compound, symmetry, functional, remark, calculated absorption onset energy minus bandgap [eV], "E_onset (direct absorption, α = 10/μm) [eV]", α_direct at λ = 589 nm [per μm], η_max of an ideal 0.5 μm thick solar cell (direct transitions only) [%]
SrCeN2, R-3m, r2SCAN shifted to the HSE06 gap, -, 0.04, 2.39, 0.00, 19.4
RuO2F, Pnna, r2SCAN shifted to the HSE06 gap, -, 0.09, 2.50, 0.00, 12.5
CsRbPtSe2, Imm2, r2SCAN+rVV10 shifted to the HSE06 gap, -, 0.69, 3.20, 0.00, 6.1
Mn6O5F7, "P1, No. 1", r2SCAN+U shifted to the HSE06 gap, -, 0.20, 2.02, 20, 20.1
PmH2Br, "P-3m1, No. 164", r2SCAN+rVV10 shifted to the HSE06 gap, 4f levels left out, 0.24, 2.68, 0.00, 8.3
MnV(PO4)2, "P21/m, No. 11", r2SCAN+U shifted to the HSE06 gap, -, 0.20, 1.79, 17, 26.2
CePmCl5, "P21/m, No. 11", r2SCAN+U shifted to the HSE06 gap, 4f levels left out, 0.49, 1.58, 0.95, 15.8
CoOs(NH3)6(SCN)6, P-1, r2SCAN+rVV10 shifted to the HSE06 gap, -, 0.17, 2.87, 0.00, 6.7
NiIrO4, "P2/c, No. 13", r2SCAN+U shifted to the HSE06 gap, -, 0.21, 1.57, 37, 25.7
CaTi2O4, Pmmn, r2SCAN+U shifted to the HSE06 gap, -, 0.20, 2.57, 0.00, 15.5
Fe5P6TeO24, "P1, No. 1", r2SCAN+U shifted to the HSE06 gap, -, 0.41, 2.59, 2.0, 7.7
CsYTe2, "R-3m, No. 166", r2SCAN+rVV10 shifted to the HSE06 gap, -, 0.91, 2.95, 0.00, 4.1